DFT results

indium gallium oxide (amorphous, 1 In per 5 Ga), Ga atom (bonded to 5 O; 3.40 Å from the defect) at interstitial H (charge -1; as a hydroxyl; nearest metals Ga at 2.3 Å, Ga at 2.8 Å, Ga at 2.8 Å, Ga at 2.8 Å and Ga at 3.2 Å) by DFT (r2SCAN) (remark: not checked against measurements; a learned potential made the glass; the structure isn't a minimum in HSE06; metals trap two of the electrons, and in HSE06 such forms are almost never as stable as charge +1; without the cell's charged background, about 0.2 eV higher per unit of positive charge; with the core hole its sign may differ) → initial-state Ga 1s core-level binding energy shift relative to the Ga average in the defect-free film -0.26 eV, initial-state Ga 1s core-level shift (CLS) from the same atom's binding energy in the pristine structure -0.02 eV